DFT results

Compound  Space group  Functional  Remark  Top optical phonon [cm-1]
BaGaSr2  P4/mmm  HSE06  without LO-TO splitting  111